formula & symmetry & case & theory & result \\
\hline
Zr2Al3Ni & R-3m & on the lattice of Zr2Fe3Ni & PBEsol & calculated energy gap 0.0 eV \\
C₂H₆N₄Se₂ & #14 & - & LDA & electron band mass 3.77 m_e \\